{"compound": "La2ZrIrP2O2", "space_group": "P-4m2, No. 115", "method": "r²SCAN", "nearest-neighbour bond length d(La–O) [Å]": 2.38, "nearest-neighbour bond length d(Ir–P) [Å]": 2.54, "nearest-neighbour bond length d(Zr–P) [Å]": 2.54}
{"compound": "ReGaSi", "space_group": "P4/nmm", "method": "r²SCAN", "Ga NQCC (absolute value) [MHz]": 15.0, "Ga NQR frequency ν_NQR (highest line) [MHz]": 7.49, "zz component of the Si electric-field-gradient tensor in its principal axis system [×10²¹ V/m²]": -1.62, "EFG asymmetry (Si)": 0.00}
{"compound": "thallium terbium dysprosium sulfide Tl2TbDyS4", "space_group": "P2/m, No. 10", "method": "r²SCAN+rVV10", "ΔE(VB1–VB2) [eV]": 0.80}
{"compound": "lithium indium tantalum oxide Li4InTaO6", "space_group": "C2, No. 5", "method": "r²SCAN", "density of states effective mass for electrons [m_0]": 1.3, "conduction-band effective DOS at 300 K [cm⁻³]": 3.6e+19, "CB1–CB2 separation [eV]": 0.78, "effective mass (holes) [m_0]": 2.4, "mdh* [m_0]": 5.4, "valence-band effective DOS at 300 K [cm⁻³]": 3.1e+20}
{"compound": "Ce3Ir2B2N3", "space_group": "I4/mmm, No. 139", "method": "r²SCAN", "unscreened Drude plasma energy [eV]": 2.42, "smallest principal Drude plasma energy ħω_p [eV]": 1.67, "energy of the lowest plasmon mode [eV]": 12.50, "solar absorptance at zero transmittance [%]": 58, "luminous transmittance T_lum for a 10 nm thin film [%]": 39, "width of the photon-energy range with hyperbolic dispersion [eV]": 0.00}
{"compound": "Sc3Al intermetallic", "space_group": "Immm, No. 71", "method": "r²SCAN", "electronic density of states at the Fermi level N(EF) [per eV per atom]": 0.85}
{"compound": "CaAl2Ge2O8", "space_group": "P-3, No. 147", "method": "r²SCAN", "n(O 2p) per atom summed over filled states": 5.2, "occupied O 2p band centre relative to the VBM [eV]": -2.22}
{"compound": "barium ruthenium arsenide BaRuAs", "space_group": "P4/nmm, No. 129", "method": "r²SCAN+rVV10", "enthalpy of formation [eV per atom]": -0.76}